Calculated properties

Experiment gives unstrained PbTiO3 (P4mm) a density of 7.94 g/cm³.
Task: estimate the r2SCAN meta-GGA result for tetragonal lead titanium oxide (under uniaxial strain of -2% in the [100] direction).
Answer: crystal density 7.548 g/cm^3, mean nearest-neighbour (NN) spacing 1.977 Å, minimum first-shell distance around O 1.740 Å, longest center-to-vertex distance in the O coordination polyhedron 1.984 Å and average transverse strain 1.363 %

Q: What does DFT (PBEsol) give for Ba2CaSnSeS3 (space group Pm)?
A: The ⟨ε_∞⟩ is 6.923 and the long-wavelength refractive index n_∞ averaged over polarisation directions is 2.631.

Q: What does rigid-ion Morse (force field) give for BaMg2O3 (space group Immm) (+1.6% biaxial strain in the (100) plane)?
A: The cell volume per atom is 13.5 Å3/atom.

Task: estimate the HSE06 hybrid DFT result for intermetallic MgHfAu2 (space group Fm-3m) (lattice fixed to that of MgHfPd2).
Answer: frequency of the lowest Γ-point optical mode (negative values denote imaginary frequencies) 83.93 1/cm

Measurements on unstrained TiO2 (anatase, I41/amd) find a refractive index of 2.55 (visible). Measurements on unstrained TiO2 (rutile, P42/mnm) find an electronic permittivity of 7.37 (weighted mean over directions).
Q: What does DFT (PBEsol) give for titanium(IV) oxide-II (+5.4% [001]/[100] shear strain)?
A: The frequency of the lowest Γ-point optical mode (negative values denote imaginary frequencies) is 141.9 1/cm, the ⟨ε_∞⟩ is 7.472 and the long-wavelength refractive index n_∞ averaged over polarisation directions is 2.733.

Q: What does DFT (PBEsol) give for CdSnGeZnO4 (space group Pm) (remark: doubtful)?
A: The ⟨ε_∞⟩ is 10.56 and the long-wavelength refractive index n_∞ averaged over polarisation directions is 3.250.

Q: What does r2SCAN meta-GGA give for ordered Mg0.5Cd0.5O (space group R-3m) (ε_biax = +2.4% in the (0001) plane)?
A: The E_strain is 10.75 meV per atom and the average in-plane normal stress (+ tensile, − compressive) is 6.417 GPa.

Task: estimate the HSE06 hybrid DFT result for intermetallic Mg4Co (space group I4/m).
Answer: ΔE_f 0.17 eV atom⁻¹

Q: What does r2SCAN meta-GGA give for Nb2TaRh (space group P4/mmm)?
A: The cell volume per atom is 17.0 Å3/atom.

Task: estimate the r2SCAN+D4 result for Li2BaSiS4 (space group I-42m).
Answer: hole effective mass (harmonic mean over directions) 0.938 m0

Q: What does r2SCAN meta-GGA give for CsMg4Sb3 (cesium magnesium antimonide) (space group P4/mmm)?
A: The cell volume per atom is 32.4 Å3/atom.

Q: What does HSE06 hybrid DFT give for ScAlCO (space group P63mc)?
A: The calculated bandgap is 2.17 eV.

Task: estimate the BEEF-vdW result for intermetallic La2InCu (space group Fm-3m).
Answer: frequency of the lowest Γ-point optical mode (negative values denote imaginary frequencies) 32.91 1/cm

Task: estimate the HSE06 hybrid DFT result for intermetallic NbPd6Ga (space group P4/mmm).
Answer: calculated bandgap 0.00 eV

Task: estimate the r2SCAN meta-GGA result for ordered Al0.5In0.5P0.25As0.25Sb0.5 (space group Fmm2) (under uniaxial strain of +2% in the [100] direction) (remark: without LO-TO splitting).
Answer: highest optical phonon frequency at Γ 347 1/cm

Task: estimate the r2SCAN meta-GGA result for intermetallic ScPt2Ga (space group I4/mmm).
Answer: basal-plane resistivity due to electron-phonon scattering at 300 K 48.40 micro-ohm cm, phonon resistivity ρ_ph parallel to c at T = 300 K 27.79 micro-ohm cm, λ_e-ph 0.179 and average distance an electron travels between collisions at 300 K 12.34 nm